DFT results

Within HSE06, a Cl-for-Se substitution (Cl_Se) (site 1 of 3) in monoclinic Bi3AsSe3 (P2_1/m) (1-in-12 replacement) (remark: doubtful: the cells may differ in a second way, such as a distortion that only some of them made, so their differences needn't come from the stated change) is found to have a calculated widest gap near the Fermi level of 0.652 eV and a calculated gap between filled and empty levels of 0.000 eV.

A Se-for-Li substitution (Se_Li) in ilmenite-type NbLiO3 (R-3) (1-in-8 replacement) was studied in HSE06, where its calculated widest gap near the Fermi level equals 2.076 eV, its calculated gap between filled and empty levels equals 0.000 eV, its net spin moment of the cell equals 1 μB and its largest spin moment on one atom equals 0.364 μB. As measured, undoped NbLiO3 (R3c) has an optical gap of 3.68 eV (direct, stoichiometric composition).

Within HSE06, a P-for-Ge substitution (P_Ge) (site 6 of 9) in rhombohedral ordered Ge0.5625Si0.4375 (R3m) (1-in-27 replacement) is found to have a calculated widest gap near the Fermi level of 0.888 eV and a calculated gap between filled and empty levels of 0.000 eV.

Within r²SCAN, an As-for-P substitution (As_P) in trigonal MnBaP2S8 (P-3) (1-in-6 replacement) is found to have a calculated widest gap near the Fermi level of 0.488 eV and a calculated gap between filled and empty levels of 0.488 eV.